Computed values

cluster of 4 Ru atoms on a WS2 monolayer, lowest form found, unreacted with the surface; HSE06+D3(BJ)//r2SCAN+rVV10 (remark: the same calculation in r2SCAN+rVV10 missed its lab check; rests on an intact structure that is metastable against reacting with the surface); E_frag (2 + 2 atoms, fragments adsorbed): 2.33 eV